Q: What does MACE-MPA-0 (machine-learned potential) give for a (1 0 0) slab of orthorhombic intermetallic NbRuAu (space group Cmcm) (6.1 Å thick layer)?
A: The E_surf is 1.69 J/m².

Task: estimate the PET-MAD-S 1.6 (machine-learned potential) result for rhombohedral intermetallic Mg4RhAu2Ag (space group R-3m).
Answer: elastic stiffness coefficient c44 26.79 GPa, Poisson's ratio (Voigt–Reuss–Hill average) 0.351, longitudinal wave velocity of the polycrystalline aggregate 3.802 km/s, speed of sound (shear waves, polycrystal) 1.823 km/s and Debye temperature (elastic) 239.1 K

Q: What does r²SCAN give for gallium substituting for germanium (GaGe) (5-fold site) in tetragonal barium platinum germanide BaPtGe3 (space group I4mm) (1 out of 15)?
A: The energy of substitution is -0.08 eV.

Q: What does vdW-DF-cx give for a (10-11) slab of rhombohedral aluminium (space group R-3m) (12.2 Å thick layer)?
A: The mean density of states in a window of roughly ±0.2 eV centred on EF is 0.436 states/eV per atom.